Simulation summary

[PBEsol] hydroxylated α-cristobalite SiO2(101) (single silanols, 4.9 OH/nm²), band of the bend of CH bonded to two C and O (mixed with the umbrella of CH3 bonded to C; 6 modes per cell) at the reacting site after the step O-H* + Hf(OiPr)4 → O-Hf(OiPr)3* + iPrOH, 1.6 nm² surface cell (remark: not checked against measurements; another conformer than in r2SCAN+rVV10; the product may have lower forms; rough, from few k-points): infrared intensity (per cell, summed over both in-plane directions) = 20 km/mol